Formula & Space group & Method & Average of the 16 shortest interatomic distances from the Ti site [Å] \\
\hline
monoclinic Fe4TiLaSi4 & C2/m & DFT (PBE) & 3.027 \\